DFT results

Zr$_4$CN$_3$ in R$\bar{3}$m, no. 166 was studied in r2SCAN, where its D$_{calc}$ equals 7.05 g/cm³, its decomposition energy ΔE$_d$ (compound minus competing phases) equals 14 meV/atom, its atomization energy per atom equals 7.32 eV atom⁻¹ and its D(E$_F$) equals 0.29 per eV per atom. Ag$_2$ZnSiTe$_4$ in I$\bar{4}$, no. 82 was studied in r2SCAN+rVV10, where its D$_{calc}$ equals 5.80 g/cm³, its decomposition energy ΔE$_d$ (compound minus competing phases) equals 0 meV/atom and its atomization energy per atom equals 3.05 eV atom⁻¹. Nb4FeP in P4/mcc was studied in PBEsol, where its D$_{calc}$ equals 8.27 g/cm³, its decomposition energy ΔE$_d$ (compound minus competing phases) equals 79 meV/atom and its D(E$_F$) equals 1.04 per eV per atom. Within r2SCAN+rVV10, SbSBr (antimony sulfobromide) in Pnma, no. 62 is found to have a D$_{calc}$ of 4.83 g/cm³, a decomposition energy ΔE$_d$ (compound minus competing phases) of -46 meV/atom and an atomization energy per atom of 2.97 eV atom⁻¹. In the lab, SbSBr (Pnma) shows a density of 4.94 g/cm³ (298 K, X-ray). VF$_3$ (vanadium(III) fluoride) in R$\bar{3}$c, no. 167 was studied in r2SCAN+U, where its D$_{calc}$ equals 3.56 g/cm³ and its decomposition energy ΔE$_d$ (compound minus competing phases) equals -127 meV/atom. When VF3 (R-3c) is measured, the density is 3.363 g/cm³ (292 K). Tm$_4$Ni$_2$C$_5$ in Pmm2, no. 25 was studied in r2SCAN, where its D$_{calc}$ equals 9.61 g/cm³, its decomposition energy ΔE$_d$ (compound minus competing phases) equals -29 meV/atom and its D(E$_F$) equals 0.21 per eV per atom. Eu$_5$Nb$_4$O$_{15}$ in P$\bar{3}$m1, no. 164 was studied in r2SCAN, where its D$_{calc}$ equals 7.24 g/cm³, its decomposition energy ΔE$_d$ (compound minus competing phases) equals 16 meV/atom, its atomization energy per atom equals 6.48 eV atom⁻¹ and its D(E$_F$) equals 0.42 per eV per atom. Within r2SCAN, MAB phase manganese aluminum boride in Cmmm, no. 65 is found to have a D$_{calc}$ of 5.49 g/cm³, a decomposition energy ΔE$_d$ (compound minus competing phases) of -12 meV/atom, an atomization energy per atom of 4.88 eV atom⁻¹ and a D(E$_F$) of 0.36 per eV per atom.